- bixbyite indium(III) oxide, H substituting for O (H_{O}), defect charge of +1: DFT-PBEsol distance from H to In (the nearest In) 2.05 Å, distance from H to In (the 2nd nearest In) 2.16 Å, distance from H to In (the 3rd nearest In) 2.46 Å, distance from H to In (the 4th nearest In) 2.51 Å
- zinc-blende InP in F-43m, H on P's site, neutral, H relaxed off the site, like an interstitial beside a vacancy: DFT-PBEsol distance from H to In (the 2 nearest In among the neighbors of H and of its starting site) 2.02 Å, stretching force constant between H and In (the 2 nearest In among the neighbors of H and of its starting site) 1.1 eV/Å², distance from H to In (the 3rd to 4th nearest In among the neighbors of H and of its starting site) 3.26 Å, stretching force constant between H and In (the 3rd to 4th nearest In among the neighbors of H and of its starting site) 0.1 eV/Å²